We ran r2SCAN+rVV10 on the etch step (*N)2(*NH)SnF + HF(g) → (*N)2SnF2···*NH2 (HF adding across the Sn-N back bond (to *NH); Sn in place of the reacting Si atom) on β-Si3N4(0001) surface with 6.0 NH2 groups and 6.0 NH groups per nm² (supercell cross-section 1.50 nm²) and found that its product Sn-F bond length (new bond) is 2.00 angstrom and its product N-H bond length (new bond) is 1.04 angstrom. When aqueous-phase P–F hydrolysis of [PH(O)2–F]⁻ with H3O⁺ acting as the acid (3 additional explicit H₂O, etchant at 1 mol L⁻¹, associative reaction path) is calculated with LC-ωPBE-D3(BJ)/SMD//B3LYP-D4 (remark: this method missed its lab check; in ωB97M-V/SMD it lies below a neighboring minimum, so is no barrier from that side; probably too high, as the hydronium must stay beside the bond), the Gibbs free energy change from the isolated reactants to the second transition state (hydrogen transfer) at 25 °C is 73.1 kJ/mol. When a vacuum-separated HfO2 (110) slab containing 8 cation planes and constructed from the non-centrosymmetric orthorhombic structure (space group Pca2_1) (top and bottom surfaces each with 1 adsorbed HF per 36 Å² cell, polar direction c) is calculated with r2SCAN+rVV10 (remark: not checked against measurements), the interlayer spacing between cation layers 1 and 2 (numbered from the surface, averaged over both faces) is 1.449 angstrom, the interlayer spacing between cation layers 2 and 3 (numbered from the surface, averaged over both faces) is 2.117 angstrom, the interlayer spacing between cation layers 3 and 4 (numbered from the surface, averaged over both faces) is 1.541 angstrom and the interlayer spacing between cation layers 4 and 5 (numbered from the surface, averaged over both faces) is 2.070 angstrom. When the aqueous equilibrium [AsCl(OH)2] ⇌ [AsOCl(OH)]⁻ + H⁺ is calculated with ωB97M-V/SMD//B3LYP-D4 with no outer waters and a literature proton hydration energy (remark: this method missed its lab check; the method's mean absolute error on like measurements is 4.1 log units), the pKa (25 °C) is 7.7 and the ΔrG⦵(25 °C) is 43.9 kJ/mol.